Computed values

At the transition-state theory on r2SCAN+rVV10 level, tricarbonyl(2,3-dimethylbutadiene)ruthenium adsorbed on a full inhibitor layer of acetic acid (bound by AcOH → C2H3O2* + ½ H2; 7.6 per nm²), less one molecule per cell, on clean Ru(0001) (A = 1.57 nm², P = 10 Pa) (remark: not checked against measurements; with estimated vibrations) shows a log10 of the equilibrium fractional coverage by the intact molecule, ignoring reactions (250 °C) of -10.2.
At the transition-state theory on optB88-vdW//r2SCAN+rVV10 level, (cyclopentadienyl)trimethoxohafnium adsorbed on amorphous MoO3 with 4.1 × 10¹⁴ OH/cm² (model of Mo native oxide) (A = 1.46 nm², P = 10 Pa) (remark: not checked against measurements; includes a rearrangement of the surface; one patch of a glass that a learned potential made) shows a log10 of the equilibrium fractional coverage by the intact molecule, ignoring reactions (250 °C) of -0.1.
At the transition-state theory on rev-vdW-DF2//r2SCAN+rVV10 level, tetrakis(dimethylamido)hafnium adsorbed on a full inhibitor layer of acetylacetone (enol) (bound by Hacac + OH* → C5H7O2* + H2O; 3.1 per nm²), less one molecule per cell, on a-Ta2O5 (4.7 OH/nm²) (A = 1.27 nm², P = 10 Pa) (remark: not checked against measurements; one patch of a glass that a learned potential made; the slab has a lower form; with estimated vibrations) shows a log10 of the equilibrium fractional coverage by the intact molecule, ignoring reactions (250 °C) of -16.7.
According to transition-state theory on optB88-vdW//r2SCAN+rVV10, MoCl5 adsorbed on a full inhibitor layer of bis(dimethylamino)dimethylsilane (bound by SiMe2(NMe2)2 + H* → SiC4H12N* + C2H7N; 0.7 per nm²) on methylated amorphous SiO2 with 2.8 Si-CH3/nm² and 1.4 OH/nm² (model of SiOCH) (A = 1.45 nm², P = 10 Pa) (remark: not checked against measurements; one patch of a glass that a learned potential made; the adsorbed precursor is ionized, so this holds only at about one per cell; the slab may have a lower form; with estimated vibrations) has a log10 of the equilibrium fractional coverage by the intact molecule, ignoring reactions (400 °C) of -5.8.